Simulation summary

H₂O bound to the (001) face of LiF strained by +2% by PBE-D3 -> d(adsorbate–site) 2.15 Å, shift of the vacuum level 0.078 eV
H₂O bound to the (001) face of LiCl strained by −1% by PBE-D3 -> d(adsorbate–site) 2.02 Å, shift of the vacuum level -0.19 eV
N₂ bound to the (001) face of NaF strained by −3% by PBE-D3 -> d(adsorbate–site) 2.79 Å, shift of the vacuum level -0.019 eV
H2O on MgO(001) at −1% strain by PBE-D3 -> d(adsorbate–site) 2.26 Å, shift of the vacuum level 0.16 eV
C2H4 on Ca in MgO(001) at −1% strain by PBE-D3 -> d(adsorbate–site) 3.06 Å, shift of the vacuum level -0.31 eV